MACE-MPA-0 (machine-learned potential) run on HfZrIrW₃ (No. 160) (remark: doubtful: the cell and its end members may not have kept one structure) finished: enthalpy of mixing ΔH_mix from the F4̄3m end members HfZrW₄ and HfZrIr₄ = -39.36 meV atom⁻¹